Calculated properties

B1WC gives ordered Cd0.25Zn0.75S0.5Te0.5 (space group No. 6) a theoretical min. direct gap of 1.343 eV.
BEEF-vdW predicts that ordered Co2NiAl2.5In0.5 (space group No. 139) has a V/N of 12.5 Å³/atom.
r2SCAN predicts that Ta2Se3 (space group No. 11) (biaxially strained by -3% in the (010) plane) has an electronic density of states near the Fermi level (within about 0.2 eV) of 0.378 states/eV per atom, a strain energy per atom of 18.47 meV per atom and a ⟨σ_∥⟩ (tension positive) of -5.284 GPa.
revTPSS predicts that thortveitite (scandium disilicate) (space group No. 12) (at 3 GPa) has a theoretical band gap E_g of 4.67 eV.
r2SCAN+rVV10 predicts that ZrWS2Se2 (space group No. 156) (biaxially strained by +0.8% in the (0001) plane) has a cell length a of 3.450 Å, a c of 12.68 Å, a ρ_calc of 6.317 g cm⁻³, an average nearest-neighbor distance ⟨d_NN⟩ of 2.540 Å, a minimum first-shell distance around Se of 2.574 Å and a longest Se–X distance (X = first-shell neighbor) of 2.666 Å.
LDA gives ordered In0.75Ga0.25P (space group No. 25) (remark: doubtful: it includes the strain energy of another functional's geometry) a formation energy per atom of -0.24 eV atom⁻¹.
PBEsol gives ordered Ga0.2Al0.8P0.4As0.6 (space group No. 44) a lowest q = 0 optical phonon frequency ν_opt (minus sign if imaginary) of 68.35 cm^-1.
Stillinger-Weber (force field) gives ordered Cd0.75Hg0.25S0.25Te0.75 (space group No. 156) (remark: without LO-TO splitting) a top zone-centre optical mode of 334 cm^-1.
PET-OMAD-S (machine-learned potential) gives Mg5SrAs4 (space group No. 164) a stiffness matrix element C44 of 30.83 GPa, a ν_VRH of 0.268, a longitudinal sound speed in the polycrystalline material of 4.881 km/s, a transverse wave speed c_T in a polycrystalline solid of 2.748 km/s and a Debye temperature (elastic) of 321.2 K.
r2SCAN+D3(BJ) gives HfSn2S6 (space group R-3) (at 1.5 GPa) (remark: without LO-TO splitting) a top zone-centre optical mode of 338 cm^-1.
SOGGA gives AgEuSeF (space group No. 129) (+3% [110] uniaxial strain) an electronic density of states near the Fermi level (within about 0.2 eV) of 2.570 states/eV per atom, a spin polarization near the Fermi level of 98.64 %, a largest atomic spin magnetic moment of 6.590 μ_B, a strain energy per atom of 3.823 meV per atom and a σ (uniaxial, tension positive) of 2.188 GPa.
rMGGAC predicts that magnesium boron nitride (Mg3BN3) (space group No. 123) (+2% (001) biaxial strain, out-of-plane dimension fixed) has a theoretical min. direct gap of 0.951 eV.